gas-phase ion-pair formation e⁻ + iPrCp → C5H4⁻ (SMILES [C]1C=CC=C1) + iPr⁺ + e⁻, parent molecule: isopropylcyclopentadienyl radical | ωB97M-V//ωB97X-D3(BJ) (remark: not checked against measurements) | thermochemical threshold energy at 0 K 9.89 eV
gas-phase dissociative electron attachment e⁻ + ZnMe2(NH3) → ZnMe(NH3)⁻ (as loosely held pieces) + CH3 | PBE0-D3(BJ)//ωB97X-D3(BJ) (remark: not checked against measurements) | thermochemical threshold energy at 0 K 2.35 eV
gas-phase ion-pair formation e⁻ + InMe(iPr) → In(iPr)⁺ + CH3⁻ + e⁻ | PBE0-D3(BJ)//ωB97X-D3(BJ) (remark: not checked against measurements) | thermochemical threshold energy at 0 K 7.75 eV
dissociative electron attachment to gas-phase RhH(PF$_{3}$)$_{2}$ yielding Rh(PF$_{3}$)$_{2}$⁻ + H | r²SCAN-D4//ωB97X-D3(BJ) (remark: not checked against measurements) | thermochemical threshold energy at 0 K 0.23 eV
gas-phase DEA reaction HfCl$_{3}$(OSiH$_{3}$) + e⁻ → HfCl$_{2}$(OSiH$_{3}$) + Cl⁻ | ωB97M-V//ωB97X-D3(BJ) (remark: not checked against measurements) | thermochemical threshold energy at 0 K 1.71 eV
gas-phase dissociative electron attachment e⁻ + PdCp(allyl) → PdCp⁻ (rearranged) + allyl | ωB97M-V//ωB97X-D3(BJ) (remark: not checked against measurements) | thermochemical threshold energy at 0 K 1.58 eV
gas-phase dissociative electron attachment e⁻ + AlCpMe2 → AlMe2 + Cp⁻ | PBE0-D3(BJ)//ωB97X-D3(BJ) (remark: not checked against measurements) | thermochemical threshold energy at 0 K 1.58 eV
gas-phase dissociative electron attachment e⁻ + SiH3(SiMe3) → SiH3⁻ + SiMe3 | B2GP-PLYP-D3(BJ)//ωB97X-D3(BJ) (remark: not checked against measurements) | thermochemical threshold energy at 0 K 2.06 eV
the gas-phase dissociative ionization e⁻ + SiFI3 → SiFI2⁺ + I + 2 e⁻ | ωB97M-V//ωB97X-D3(BJ) (remark: not checked against measurements) | thermochemical threshold energy at 0 K 10.49 eV
gas-phase DEA reaction RhCl(CO)$_{3}$ + e⁻ → Rh(CO)$_{3}$ + Cl⁻ | r²SCAN-D4//ωB97X-D3(BJ) (remark: not checked against measurements) | thermochemical threshold energy at 0 K 0.07 eV
gas-phase reaction e + Co(SiH$_{3}$)(CO)$_{2}$ → SiH$_{3}$⁺ + Co(CO)$_{2}$ + 2e | r²SCAN-D4//ωB97X-D3(BJ) (remark: not checked against measurements; the double hybrid and the other functionals disagree; a ground state's spin is unsure) | thermochemical threshold energy at 0 K 10.14 eV
the gas-phase dissociative ionization e⁻ + InCl3(NCMe) → InCl2(NCMe)⁺ + Cl + 2 e⁻, NCMe: acetonitrile | r²SCAN-D4//ωB97X-D3(BJ) (remark: not checked against measurements) | thermochemical threshold energy at 0 K 10.65 eV
gas-phase dissociative ionization e⁻ + GaH(NMe2)2 → GaH(NMe2) + NMe2⁺ + 2 e⁻ | r²SCAN-D4//ωB97X-D3(BJ) (remark: not checked against measurements; a ground state's spin is unsure; the ion is taken intact, though it has a lower isomer) | thermochemical threshold energy at 0 K 11.53 eV
gas-phase electron–ClO$_{2}$F collision process yielding the ClO$_{2}$⁺ fragment ion, a neutral F atom and 2 free electrons | ωB97M-V//ωB97X-D3(BJ) (remark: not checked against measurements) | thermochemical threshold energy at 0 K 12.67 eV
gas-phase dissociative electron attachment e⁻ + GaMe(nBu) → GaMe + nBu⁻ | ωB97M-V//ωB97X-D3(BJ) (remark: not checked against measurements) | thermochemical threshold energy at 0 K 1.22 eV
the gas-phase dissociative electron attachment e⁻ + SiH2=NH → SiH2N + H⁻, parent molecule: silanimine | CCSD(T)//ωB97X-D3(BJ) (remark: not checked against measurements) | thermochemical threshold energy at 0 K 3.90 eV
gas-phase dissociative ionization e⁻ + Mo(vinyl)F5 → Mo(vinyl)F4⁺ + F + 2 e⁻ | ωB97M-V//ωB97X-D3(BJ) (remark: not checked against measurements) | thermochemical threshold energy at 0 K 12.23 eV
capture of a free electron by vapor-phase TiH$_{3}$(SH) with dissociation to TiH$_{3}$⁻ + SH | PBE0-D3(BJ)//ωB97X-D3(BJ) (remark: not checked against measurements) | thermochemical threshold energy at 0 K 2.02 eV
the gas-phase dissociative ionization e⁻ + In(CF3) → In + CF3⁺ + 2 e⁻ | CCSD(T)//ωB97X-D3(BJ) (remark: not checked against measurements) | thermochemical threshold energy at 0 K 11.51 eV
gas-phase dissociative electron attachment e⁻ + BBr3(SMe2) → BBr2(SMe2) + Br⁻ | B2GP-PLYP-D3(BJ)//ωB97X-D3(BJ) (remark: not checked against measurements) | thermochemical threshold energy at 0 K 0.70 eV
dissociative electron attachment to gas-phase NbBr$_{2}$ yielding NbBr⁻ + Br | ωB97M-V//ωB97X-D3(BJ) (remark: not checked against measurements; a ground state's spin is unsure) | thermochemical threshold energy at 0 K 3.12 eV
gas-phase dissociative electron attachment e⁻ + HNEt2 → NEt2⁻ + H, parent molecule: diethylamine | ωB97M-V//ωB97X-D3(BJ) (remark: not checked against measurements) | thermochemical threshold energy at 0 K 3.27 eV
gas-phase reaction e + Cr(CO)$_{4}$ → CO⁺ + Cr(CO)$_{3}$ + 2e | B2GP-PLYP-D3(BJ)//ωB97X-D3(BJ) (remark: this method's mean absolute error is over its lab check's limit; the double hybrid and the other functionals disagree; a ground state's spin is unsure) | thermochemical threshold energy at 0 K 16.90 eV
the gas-phase ion-pair formation e⁻ + SnEt3Cl → SnEt3⁺ + Cl⁻ + e⁻ | B2GP-PLYP-D3(BJ)//ωB97X-D3(BJ) (remark: not checked against measurements) | thermochemical threshold energy at 0 K 6.84 eV
gas-phase reaction e + SbO(OH) → OH⁺ + SbO + 2e | PBE0-D3(BJ)//ωB97X-D3(BJ) (remark: not checked against measurements) | thermochemical threshold energy at 0 K 16.54 eV
electron-induced loss of a singly charged fluorine cation from gas-phase WHF$_{5}$ leaving neutral WHF$_{4}$ and 2 free electrons | PBE0-D3(BJ)//ωB97X-D3(BJ) (remark: not checked against measurements) | thermochemical threshold energy at 0 K 21.73 eV
the gas-phase dissociative ionization e⁻ + GeFBr2 → GeBr2⁺ + F + 2 e⁻ | ωB97M-V//ωB97X-D3(BJ) (remark: not checked against measurements) | thermochemical threshold energy at 0 K 12.87 eV
the gas-phase dissociative ionization e⁻ + In(allyl)Me2 → In(allyl)Me + CH3⁺ + 2 e⁻ | ωB97M-V//ωB97X-D3(BJ) (remark: not checked against measurements) | thermochemical threshold energy at 0 K 12.43 eV
capture of a free electron by vapor-phase SiOCl(OH) with dissociation to SiOCl⁻ + OH | CCSD(T)//ωB97X-D3(BJ) (remark: not checked against measurements) | thermochemical threshold energy at 0 K 2.11 eV
gas-phase dissociative electron attachment e⁻ + AlMe2(CH2tBu) → AlMe(CH2tBu) + CH3⁻ | ωB97M-V//ωB97X-D3(BJ) (remark: not checked against measurements) | thermochemical threshold energy at 0 K 3.58 eV
gas-phase ion-pair formation e⁻ + Ta(O)Me → TaO⁺ + CH3⁻ + e⁻ | CCSD(T)//ωB97X-D3(BJ) (remark: not checked against measurements) | thermochemical threshold energy at 0 K 10.43 eV
the gas-phase dissociative ionization e⁻ + SeH(OEt) → SeH⁺ + OEt + 2 e⁻ | r²SCAN-D4//ωB97X-D3(BJ) (remark: not checked against measurements; a structure keeps a stray imaginary mode) | thermochemical threshold energy at 0 K 11.78 eV